Simulation summary

We ran r2SCAN+rVV10 on rutile TiO2 with 2 Y for Ti and 1 O vacancy in 8 formula units (lowest arrangement found, (110) film clamped to the lattice of MoO2, space group P1) (remark: not checked against measurements; the rutile cell is partly reconstructed; functionals give different space groups; for one orientation of the dopants; the film keeps a shear from its dopants' order) and found that its in-plane strain ε$_{a}$ imposed through the basal lattice constant (tensile > 0) is 2.34 % and its in-plane strain ε$_{c}$ imposed through lattice constant c (tensile > 0) is -11.35 %.